| Compound | Symmetry | expt. | Theory | Remark | Result |
|---|---|---|---|---|---|
| TiO$_2$(100) [P4$_2$/mnm]/rhombohedral SrZrN$_2$(10-14) junction | - | - | r2SCAN+rVV10 with HSE06 band edges | - | valence offset (film less substrate) -2.76 eV; conduction offset (film less substrate) -0.533 eV |
| trigonal Pr$_2$O$_3$(0001)/anti-Ruddlesden–Popper Ca$_4$Bi$_2$O(001) junction | - | - | r2SCAN+rVV10 with HSE06 band edges | 4f levels left out | valence offset (film less substrate) -3.26 eV; conduction offset (film less substrate) 1.01 eV |
| P21/m ZrSe3(001) on I4/mmm Ba2ZrS4(001) | - | - | r2SCAN+rVV10 with HSE06 band edges | - | valence offset (film less substrate) -0.548 eV; conduction offset (film less substrate) -0.963 eV |
| bcc K(100)/monoclinic YTaO$_4$(001) | - | - | r2SCAN+rVV10 | this method failed a lab check: work of separation | work of separation 0.433 J/m² |
| BaZnO$_2$ | P3$_1$21 | - | r²SCAN | - | bulk modulus 93 GPa |
| β-PbF$_2$(111)/cubic Si(111) junction | - | - | r2SCAN+rVV10 with HSE06 band edges | - | valence offset (film less substrate) -2.96 eV; conduction offset (film less substrate) 1.35 eV |
| monolayer PbI$_2$ stacked on monolayer InSe | - | - | r2SCAN+rVV10 with HSE06 band edges | this method failed a lab check: barrier for holes | hole barrier from the lower sheet into the upper 0.344 eV |
| rhombohedral RbLaSe$_2$(10-14)/zinc-blende ZnTe(110) junction | - | - | r2SCAN+rVV10 with HSE06 band edges | - | valence offset (film less substrate) -0.760 eV; conduction offset (film less substrate) 0.0765 eV |
| hexagonal Ti$_2$AlC(0001)/rhombohedral Ti$_5$Al$_2$C$_3$(0001) | - | - | r2SCAN+rVV10 | - | work of separation 4.68 J/m²; shortest distance across 2.87 Å; contact potential 0.537 eV |
| tetragonal Ba$_2$ZrO$_4$(001)/tetragonal CdSnAs$_2$(110) junction, fit 2 | - | - | r2SCAN+rVV10 with HSE06 band edges | - | valence offset (film less substrate) -1.59 eV; conduction offset (film less substrate) 2.83 eV |
| TiO$_2$(110) (brookite structure)–Ni(001) interface | - | Ni on TiO2: work of adhesion = 1.76 J/m² (liquid metal, sessile drop) | r2SCAN+rVV10 | this method failed a lab check: a work of adhesion's change between two substrates | work of separation 1.56 J/m²; work of adhesion (at most twice the metal's surface energy) 1.56 J/m²; contact angle 118 degrees |
| cubic TaC(100)/olivine-type BeAl$_2$O$_4$(100) | - | - | r2SCAN+rVV10 | - | shortest distance across 2.05 Å; interface dipole -0.0717 eV |
| ZnS0.6875Se0.0625Te0.25/Zn0.5Mg0.5S0.5Se0.5 on Zn0.875Cd0.125Se(001) | - | - | HSE06 + SOC | - | electron barrier from the first layer into the second 0.0782 eV; hole barrier from the first layer into the second 0.905 eV; calculated first layer's gap 2.20 eV; calculated second layer's gap 3.19 eV |
| fcc Al(100)/AlB2-type YSi$_2$(10-10), fit 2 | - | - | r2SCAN+rVV10 | - | work of separation 2.07 J/m²; shortest distance across 2.61 Å; contact potential -0.201 eV |
| cubic NiAl(110)/tetragonal TaAs(001) | - | - | r2SCAN+rVV10 | - | shortest distance across 2.49 Å; contact potential 0.609 eV |
| monazite NdPO$_4$(001)/hexagonal MoTe$_2$(0001) | - | - | r2SCAN+rVV10 | - | work of separation 0.354 J/m²; shortest distance across 3.11 Å; interface dipole -0.0149 eV |
| SrS$_3$ | P-42$_1$m | - | r²SCAN | - | net magnetic moment 0.00 μB per atom |
| Mg$_5$In$_3$ | Fmmm | - | r²SCAN | - | density 4.29 g/cm³; energy above competing phases 10 meV/atom; cohesive energy 2.09 eV/atom; states at Fermi level 0.35 per eV per atom |
| orthorhombic OsP$_2$(101)/trigonal CaMg$_2$As$_2$(10-11) | - | - | r2SCAN+rVV10 | - | work of separation 1.17 J/m²; shortest distance across 2.42 Å; interface dipole 1.73 eV |
| GePSe (2L) | - | - | r2SCAN+rVV10 | this method failed a lab check: work of separation | work of separation 0.257 J/m² |
| orthorhombic RuB$_2$(110)/cubic IrP$_3$(110) | - | - | r2SCAN+rVV10 | - | shortest distance across 1.98 Å; interface dipole 0.775 eV |
| P63/mmc Ti(0001) on Fm-3m Ni(100), fit 2 | - | - | r2SCAN+rVV10 | - | work of separation 6.03 J/m²; shortest distance across 2.37 Å |
| Cmc21 Ca3Ti2O7(100) on Fd-3m Si(100) | - | - | r2SCAN+rVV10 with HSE06 band edges | - | valence offset (film less substrate) -3.03 eV; conduction offset (film less substrate) -0.113 eV |
| tetragonal Ca$_2$ZnN$_2$(001)/kesterite Cu$_2$ZnSnS$_4$(001) | - | - | r2SCAN+rVV10 | - | work of separation 1.37 J/m²; shortest distance across 1.96 Å; interface dipole -2.61 eV |